Calculated properties

compound & space group & system & method & remark & substitution energy E_sub [eV] \\
\hline
Sc3NiZn2 & C2/m & Pd_Ni defect, sublattice concentration 1/4 & PET-OMat-S (machine-learned potential) & - & -0.83 \\
Y5Si3 & P63/mcm & Al_Si defect, sublattice concentration 1/12 & r2SCAN+SOC & doubtful: it includes the strain energy of another functional's geometry & 1.24 \\